[r2SCAN] tantalum niobium silicide Ta3Nb5Si6 (Amm2): ρ = 8.722 g/cm^3, average nearest-neighbor distance ⟨d_NN⟩ = 2.719 Å, unit-cell parameter a = 4.796 Å, b lattice parameter = 4.796 Å, cell parameter along the c axis = 19.46 Å, mean Nb–neighbor distance (10 nearest neighbors) = 2.783 Å
[PBEsol] sodium lithium beryllium arsenide NaLiBe2As2 (P-3m1), neutral antisite As on the Be sublattice (As_Be), 54-atom supercell, referenced to the pure elements (remark: doubtful): energy of formation = 2.24 eV